Simulation summary

r2SCAN run on cubic La₃N₄H₃ (Fm3̄m, #225) finished: calculated electronic band gap = 1.18 eV